formula, symmetry, theory, shear modulus μ [GPa], Young modulus [GPa]
BaPt, P63/mmc, DFT-r2SCAN, 19, 51